Computed values

SiMe3(OH) adsorbed on hydroxylated α-Al2O3(0001), with 15.3 bridging OH per nm², undissociated, 0.73 molecules/nm² / r2SCAN+rVV10 (remark: not checked against measurements) / adsorption energy (negative if bound) -0.94 eV
C2F6/α-cristobalite SiO2(101), single-silanol density 4.9 nm⁻², undissociated, 0.61 molecules/nm² / HSE06-D3//r2SCAN+rVV10 (remark: the same calculation in r2SCAN+rVV10 missed its lab check) / adsorption energy (negative if bound) -0.22 eV
acetic acid adsorbed on amorphous HfO2 with 6.7 OH per nm², undissociated, 0.84 molecules/nm² / ωB97M-V//r2SCAN+rVV10 (remark: not checked against measurements; one small patch, and a learned potential made the glass) / adsorption energy (negative if bound) -1.32 eV
HCOOH* on Mo(110) with C5H5 preadsorbed at 2.3 nm⁻², A = 1.75 nm² / rev-vdW-DF2 (remark: this method missed its lab check on clean surfaces) / adsorption energy (negative if bound) -1.61 eV
HF adsorbed on β-Si3N4(0001) with 6.0 Si-H and 6.0 NH per nm², coverage 0.67 per nm², intact / ωB97M-V//r2SCAN+rVV10 (remark: not checked against measurements) / adsorption energy (negative if bound) -0.42 eV
iPrOH adsorbed on Si(100)-(2×1), with one Cl on each dimer atom, coverage 0.85 per nm², intact / RPBE-D3//r2SCAN+rVV10 (remark: not checked against measurements) / adsorption energy (negative if bound) -0.25 eV
BCl3 adsorbed on bare Ta(110), coverage 0.81 per nm², intact / r2SCAN+rVV10 (remark: this method missed its lab check; at best metastable, as a reacted form is lower in r2SCAN+rVV10) / adsorption energy (negative if bound) -2.56 eV
adsorbed TMA on clean ruthenium (10-10), undissociated, 1.09 molecules/nm² / r2SCAN+rVV10 (remark: this method missed its lab check; partly dissociated, with a bond stretched by over 18%; counts from the monomer, though the vapour can be largely dimers; at best metastable, as a reacted form is lower in r2SCAN+rVV10) / adsorption energy (negative if bound) -2.96 eV